Calculations on the reaction AlH(Cp)* → AlH* + (Cp)* on Al/Cu-terminated θ-CuAl2(101) with r²SCAN+rVV10//rev-vdW-DF2 (remark: this method puts whole depositions too far uphill) yield a ΔE_r (each adsorbed species calculated separately) of 0.13 eV.
Calculations on polar o-ZrO2 with 6.25% of the cations replaced by Tm and 1.56% of the O sites left vacant as compensation (0 GPa, Zr30Tm2O63 quasirandom supercell, single configuration) with r²SCAN+rVV10 (remark: not checked against measurements) yield a mean high-frequency relative permittivity of 4.97.
Calculations on the ligand redistribution SiHBr3(g) + SiH4(g) → SiH2Br2(g) + SiH3Br(g) with PBE0-D3(BJ)//ωB97X-D3(BJ) (remark: not checked against measurements) yield a singlet TS enthalpy relative to isolated reactants (T = 298 K) of 167.1 kJ/mol.
Calculations on Si(OH)3-OH + H2O (NH3-assisted) in water, Si-O bond cleavage (associative pathway, 3 additional explicit waters, etchant concentration 1 mol/L) with ωB97M-V/SMD//B3LYP-D4 (remark: this method missed its lab check) yield a Gibbs free energy barrier at 25 °C (largest rise from the reactants or any preceding minimum) of 59.6 kJ/mol, a common logarithm of the transition-state theory (TST) rate per bond per second in 1 molar etchant at 25 °C of 2.4 and a log10 k_Eyring (second order, per bond, k in L mol⁻¹ s⁻¹, dilute limit, 25 °C) of 2.4.
Calculations on Cu on the Zn site in cubic ZnS with HSE06 hybrid DFT yield a distance between Cu and its nearest neighbor S in the 0 charge state of 2.28 Å, an off-centre displacement of the Cu atom at charge 0 of 0.01 Å, a distance between Cu and its nearest neighbor S in the -1 charge state of 2.30 Å and an off-centre displacement of the Cu atom at charge -1 of 0.01 Å.
With r2SCAN meta-GGA, we obtain for B on Mg's site next to Ti on Mg's site in MgO (Fm-3m) (charge +3, Cs symmetry, local vibrational mode: the 3rd highest of 4, mostly of atoms other than the defect's B) (remark: its lab check passed, but had no case like this) a vibrational frequency in the harmonic approximation of 863 cm⁻¹ and a harmonic vibrational frequency with the defect's ¹¹B replaced by ¹⁰B of 865 cm⁻¹.
Calculations on Mn_Al at the Σ5 (210)[001] STGB of CsCl-type NiAl (segregation site: most compressed Al, boundary area per solute atom = 0.73 nm²) with r2SCAN meta-GGA (remark: not checked against measurements) yield an energy change on moving the solute from a substitutional site in bulk NiAl to the segregation site of 0.01 eV.
Calculations on an O atom (bonded to 4 Ga at 1.87 to 2.09 Å; 3.3 Å into the β-Ga2O3 from the interface) in a stack of amorphous SiO2 film on a β-Ga2O3(001) substrate with HSE06 ΔSCF (remark: atoms' shifts narrowly missed their lab check; one small model of the interface) yield a shift in the oxygen 1s binding energy from its average in the interior of the beta-Ga2O3 of 0.38 eV.
With r2SCAN meta-GGA, we obtain for Fe on the Zn site in cubic Zn4SeS3 (P-43m, No. 215) (ordered alloy) a QTAIM charge of the Fe atom with the defect in the +1 charge state of 1.26 e, a QTAIM charge of the Fe atom with the defect in the 0 charge state of 1.06 e and a QTAIM charge of the Fe atom with the defect in the -1 charge state of 0.71 e.
Calculations on a Si atom (in ClH2Si; bonded to 2 H and Cl, and to F of the surface) of reacted SiH2Cl2 (split into ClFH2Si (with F from the slab, with no bond to the surface) and Cl (on Al)) on AlN(10-10), with one F on each top Al and one H on each top N (at a coverage of 1.08/nm²) with HSE06 ΔSCF on r²SCAN+rVV10 geometries (remark: its lab check passed, but had no case like this; other products may be lower) yield a Si 2p3/2 binding energy (referenced to the vacuum level of the adsorbate-free surface, calibrated to one measured line) of 109.09 eV.
With HSE06 on r²SCAN geometries, we obtain for an O atom (bonded to 2 Ga and 1 Zn; 2.48 Å from the defect) at an O vacancy with one H 2.1 Å away (charge -1; as H on metal; the missing O was bonded to 1 Ga and 3 Zn; the metals nearest to the vacant site are Ga at 1.7 Å, Zn at 1.8 Å, Zn at 2.0 Å, Zn at 2.6 Å and Zn at 2.7 Å) in amorphous InGaZnO4 (cooled at 270 K/ps) (remark: such values missed their lab check; a learned potential made the glass; it may ionize in a larger cell; metals trap two of the electrons, and in HSE06 such forms are almost never as stable as charge +1; includes a lasting rearrangement of the glass) a ¹⁷O quadrupole coupling C_Q (eQV_zz/h) of 5.59 MHz.
With r²SCAN+rVV10, we obtain for Mg_2/θ-TaN(0001) with 1 ML NH occupying the next N sites (without surface reaction) (remark: this method missed its lab check; the program warned about an electronic state; the slab's magnetism may be an artefact; an idealized termination) an energy of the heaped or upright form relative to the flat-lying form of 1.25 eV.
Calculations on the gas-phase dissociative ionization e⁻ + Co(C2Me2)(CO)2(NO) → Co(CO)2(NO) + MeC≡CMe⁺ + 2 e⁻ (C2Me2: 2-butyne) with B2GP-PLYP-D3(BJ)//ωB97X-D3(BJ) (remark: not checked against measurements) yield a thermochemical threshold E_th(0 K) of 10.50 eV.
With harmonic transition-state theory on r²SCAN+rVV10//rev-vdW-DF2, we obtain for the reaction IrCp(CO)2* → Ir(cyclo[CCHCHCHCH])(CO)2* + H* on Ir(211) precovered with 7.7 O per nm² (slab area 1.82 × 10⁻¹⁴ cm² per cell) (remark: the same calculation in rev-vdW-DF2 missed its lab check on clean surfaces' barriers; an adsorbed state may be short-lived; may be too fast, as any rise to the separated fragments isn't counted; further bonds break past the saddle) a log10 k_f(200 °C) in s⁻¹ of 8.4, a log10 k_f(300 °C) in s⁻¹ of 9.3 and a log10 k_f(400 °C) in s⁻¹ of 9.9.
With r2SCAN meta-GGA, we obtain for the Sc–Ti complex (Sc_Hf–Ti_Hf) in monoclinic HfO2 (P21/c, No. 14) (q = -1) a Bader partial charge q on one oxygen atom lying 0.6 Å from the defect center of -1.20 e, a Bader partial charge q on one oxygen atom lying 2.3 Å from the defect center of -1.25 e, a net Bader charge of one oxygen atom located 2.4 Å from the center of the defect, for the lower-valued of 2 kinds of site there of -1.35 e, a net Bader charge of one oxygen atom located 2.4 Å from the center of the defect, for the higher-valued of 2 kinds of site there of -1.24 e, a Bader partial charge q on one oxygen atom lying 2.8 Å from the defect center of -1.29 e and a net Bader charge of one oxygen atom located 2.9 Å from the center of the defect, for the lower-valued of 2 kinds of site there of -1.35 e.
Calculations on an O atom (neighbours Ga at 1.88 Å (which has 4 O), Zn at 1.89 Å (3 O), Zn at 1.93 Å (4 O); 2.51 Å from the defect) at an O vacancy holding one H (charge -1; as H on metal; the missing O was bonded to 2 In and 2 Zn; nearest metals In at 1.7 Å, In at 2.0 Å, Zn at 2.3 Å, Zn at 2.9 Å and Ga at 3.6 Å) in amorphous InGaZnO_x (In/Ga/Zn molar ratio 5/1/3) with r²SCAN ΔSCF (remark: not checked against measurements; a learned potential made the glass; it may ionize in a larger cell; metals trap two of the electrons, and in HSE06 such forms are almost never as stable as charge +1; without the cell's charged background, about 0.2 eV higher per unit of positive charge) yield a core-electron binding energy shift ΔCEBE of O 1s from the O mean in the defect-free film of -0.23 eV.
With ωB97X-D3(BJ), we obtain for a gas-phase intermediate on the protolysis route from Ta(NH2)Br4 + NH3 to Ta(NH2)2Br3 + HBr (singlet state, with the old H-N and the new Ta-N as its only reacting bonds) a H-Br bond distance (bond that forms during the reaction) of 2.13 Å and a Mayer bond order for the hydrogen–bromine bond established in the course of the reaction of 0.28.
Calculations on a Si dangling bond (backed by two Si and one O) near the interface of SiO2 on Si(001) (model 3) (0.7 Å into the Si from interface 2, total charge 0, reaction: Si• + H2O → Si-OH + H) with LC-ωPBE + transition-state theory with a kT/h prefactor (remark: one path at one site in one model; the bonds that change differ from those named; the released atom ends up bonded, not free; only one step of a longer route, starting from an intermediate; not checked against measurements) yield a log10 of the ZPE-corrected reverse rate constant in s⁻¹ at 125 °C of 0.1 and a log10 of the ZPE-corrected reverse rate constant in s⁻¹ at 400 °C of 5.6.
Calculations on RuO4 adsorbed on Ru(10-15) precovered with 5.9 Si per nm² (1.35 nm² cell) with rev-vdW-DF2 (remark: this method missed its lab check on clean surfaces) yield a ΔE_ads (negative for stable adsorption) of -6.63 eV.
With HSE06 hybrid DFT, we obtain for an O vacancy near the o-HfO2(100)/a-SiO2 interface (5.8 Å into the orthorhombic HfO2 from interface 1, total charge 0, reaction: among the atoms of the O vacancy + H2, a step that breaks Hf-H and forms Hf-H and Hf-H) (remark: one path at one site in one model; a more direct path may be much lower; the start was held apart, and is no minimum; a doubtful saddle; no saddle lies above both ends; not checked against measurements) a barrier for the forward reaction of 0.00 eV.
Calculations on GaAlAs2 (P-4m2) with Zn on 12.5% of the Ga sites (1.4×10²¹ cm⁻³) (ordered alloy, periodic array of neutral dopants, at the undoped r2SCAN lattice, no spin-orbit coupling) with r2SCAN meta-GGA (remark: the same calculation in HSE06 missed its lab check) yield a Burstein–Moss shift of the undoped host at the same hole concentration in the rigid-band approximation of 0.392 eV, an optical effective mass m*_opt (undoped host, rigid bands, same hole concentration) of 0.510 m0 and an unscreened intraband plasma energy ħω_p of the dopant-free host with the Fermi level rigidly shifted to the same hole density of 1.92 eV.
Calculations on the etch step (*Ge)2(*SiF)SiF + F(g) → Si-F-Si, with the radical bridging the two atoms whose bond has parted (F• breaking the Si-Si dimer bond; Ge in place of two of the site's Si neighbours) on Si(100)-(2×1) slab fully F-capped at the dimers, one F per dimer atom (periodic surface cell, 1.18 nm² in area) with rev-vdW-DF2//r²SCAN+rVV10 (remark: not checked against measurements; the product isn't quite the equation's) yield a reaction energy relative to the separated reactants, at the most favorable site found of -4.13 eV.
With r²SCAN+rVV10, we obtain for a free-standing (101) film of 6 cation layers cut from rutile (P42/mnm) GeO2 (2×1 cell, with 6 H2O taken up on each face per 46 Å² cell) (remark: not checked against measurements) a mean net charge (Bader) on surface H2O with no bonded cation neighbours of 0.00 e.
With HISS, we obtain for chlorine substituting for oxygen in amorphous indium gallium zinc oxide (In:Ga:Zn = 10:1:1) (O site with d(O–Ga) = 1.86 Å and d(O–In) = 2.18, 2.24, 2.28 Å in the defect-free cell) (remark: a learned potential made the glass; not checked against measurements; one site in one model; includes a lasting rearrangement of the glass) a Fermi level, counted upwards from the conduction band minimum, at which the ion takes two electrons and parts into a neutral O vacancy and a distant ion (charge +1) of 0.41 eV.